{"compound": "Y6Ru5Pd", "space_group": "Immm", "method": "r²SCAN", "average QTAIM atomic volume of Y [Å³]": 14.5, "average QTAIM atomic volume of Ru [Å³]": 25.2, "average QTAIM atomic volume of Pd [Å³]": 24.6}
{"compound": "BaEuGa4O8", "space_group": "Imm2", "method": "r²SCAN", "average QTAIM atomic volume of Ba [Å³]": 25.5, "average QTAIM atomic volume of Eu [Å³]": 17.8, "average QTAIM atomic volume of Ga [Å³]": 9.0, "average QTAIM atomic volume of O [Å³]": 15.6}
{"compound": "Ga2Ni2Zn", "space_group": "P4/mbm", "method": "r²SCAN", "average QTAIM atomic volume of Ni [Å³]": 12.7, "average QTAIM atomic volume of Zn [Å³]": 13.3, "average QTAIM atomic volume of Ga [Å³]": 12.9}
{"compound": "ZrW2B4", "space_group": "Immm", "method": "r²SCAN", "average QTAIM atomic volume of Zr [Å³]": 10.9, "average QTAIM atomic volume of W [Å³]": 13.4, "average QTAIM atomic volume of B [Å³]": 8.5}